Computed values

We ran HSE06 on Hg3TeSe2 (Pm) (remark: doubtful: it includes the strain energy of another functional's geometry) and found that its energy of mixing from HgSe and HgTe in the R3m structure is 9.860 meV/atom.